First-principles data

Formula	Case	Theory	Remark	Net s spin on the atom (in its PAW sphere) [electrons]	Net p spin on the atom (in its PAW sphere) [electrons]
a-InGaZnO₄ at a low density of 5.53 g/cm³	O atom (neighbours Zn at 1.98 Å (which has 4 O), Zn at 2.02 Å (4 O), In at 2.17 Å (5 O), In at 2.18 Å (6 O); 2.42 Å from the defect) at interstitial H (charge 0; as H on metal; nearest metals Zn at 1.8 Å, Zn at 1.8 Å, Zn at 3.4 Å, Zn at 3.4 Å and Ga at 3.5 Å)	HSE06 on r2SCAN geometries	a learned potential made the glass; this form is never the stable one in HSE06	0.005	0.071